DFT results

| compound | symmetry | method | result |
|---|---|---|---|
| ThZrO4 | Fd-3m, cubic | DFT-HSE06 | calculated smallest valence-to-conduction band separation at the same k-point 5.06 eV |
| KPb14MoS16 | I4/mmm, tetragonal | r2SCAN+rVV10 | ρ 7.13 g/cm3; energy relative to the most stable decomposition products 31 meV/atom; cohesive energy of the solid 3.79 eV atom⁻¹ |
| TaNiGa | F-43m, cubic | DFT-r2SCAN | net magnetization 0.00 Bohr magnetons per atom |
| AuSbTeO6 | C2 | DFT-HSE06 | calculated energy band gap 1.48 eV |